Computed values

r2SCAN meta-GGA predicts that γ-O3W (+2% strain applied along the [010] axis) (remark: doubtful: the cells may differ in a second way, such as a distortion that only some of them made, so their differences needn't come from the stated change; without LO-TO splitting) has a highest phonon wavenumber at q = 0 (without LO–TO splitting) of 1074 cm⁻¹.